DFT results

- ZrSiN2O (space group Cc): DFT (PBE) cell length a 10.17 angstrom, lattice parameter b 5.727 angstrom, lattice parameter c 5.380 angstrom, ρ<sub>calc</sub> 3.465 g/cm^3, average nearest-neighbor distance 1.740 angstrom, conventional unit-cell parameter β 91.36 °
- Cu<sub>4</sub>Ni, (001) slab, around 11 Å thick, {311} surface in the parent cubic setting, substitutional Ag on the outermost Cu sites: DFT (PBE) electronic DOS in a window of about ±0.2 eV centered on the Fermi energy 0.485 states/eV per atom
- wurtzite cadmium selenide, arsenic incorporated on the selenium sublattice (As<sub>Se</sub>), 1 in every 18 substituted: DFT (PBE) ΔE<sub>sub</sub> 2.0 eV
- Mg3Zn2O5 (space group C2/m), (100) surface, 13.0 Å film: DFT (PBEsol) ionization potential 4.2 eV
- FeB-type titanium monoboride (001) surface, thickness t = 9.1 Å: DFT (LDA) WF 3.9 eV
- TaW (010) surface (space group Cmme), thickness t = 9.2 Å: DFT (PBEsol) surface energy γ 3.0 J/m^2
- alpha-C<sub>2</sub>N<sub>3</sub>Rb (100) surface, thickness t = 8.6 Å: HSE06@PBE calculated band gap 5.7 eV
- W2MoC3 (space group P-6m2), neutral W-on-Mo antisite, 24-atom cell: DFT (PBE) electronic DOS in a window of about ±0.4 eV centered on the Fermi energy 0.175 states/eV per atom